Calculated properties

1. Ir (fcc) sigma-3 (112)[1-10] symmetric tilt grain boundary containing W, one solute atom per 0.72 nm²: PBEsol (remark: the same calculation in r2SCAN missed its lab check) segregation energy at the most stable site, relative to a substitutional site in bulk Ir (negative = favorable segregation) 0.08 eV